DFT results

Formula; Space group; Case; Functional; Remark; Result
orthorhombic platinum silicide; -; -; DFT-PBE; -; "density of states within about 0.2 eV of the Fermi level 0.235 states/eV per atom; shear modulus (Hill average) 67.67 GPa; Young's modulus (Hill average) 179.6 GPa"
Fe2GeMn; R-3m; +3% biaxial strain in the (0001) plane; DFT-PBE; doubtful; "lattice constant a 4.148 Å; lattice constant c 9.735 Å; density 8.217 g/cm³; mean distance to the nearest neighbour 2.420 Å; shortest distance from Fe to its first shell of neighbours 2.406 Å; longest distance from Fe to its first shell of neighbours 2.924 Å"
Bi2Ru; Pnnm; -; PET-MAD-S 1.6 (machine-learned potential); -; energy of formation 0.07 eV/atom
BiO6TlW2; Pmm2; -; DFT (r2SCAN); -; volume 13.2 Å³/atom
GeHf3O8; Cm; -; MACE-MPA-0+D3(BJ) (machine-learned potential); -; energy of formation -3.18 eV/atom
TeMoO6; P4mm; -; PBEsol0; -; calculated band gap 2.16 eV
H4MgCdO4; C2/m; -; r2SCAN+D3(BJ); -; volume 8.8 Å³/atom
AuNi2Sn; Fm-3m; -; DFT-PBEsol; without LO-TO splitting; top optical phonon 200 cm-1